Calculated properties

At the PBEsol level, BaMn2Ge2 [I4/mmm] shows a total magnetic moment per atom of 0.85 μ_B/atom.

According to HSE03, the (101) face of Cr2LaP2 [I4/mmm] (t_film = 10.7 Å) has a total magnetic moment per atom of 1.20 μ_B/atom.

According to r2SCAN, the (110) face of AlCoY2 [P4/mmm] (t_film = 4.8 Å) has a total magnetic moment per atom of 0.04 μ_B/atom.

According to HSE06, the (110) face of CoRhHfSc [F-43m] (t_film = 6.7 Å) has a total magnetic moment per atom of 0.14 μ_B/atom.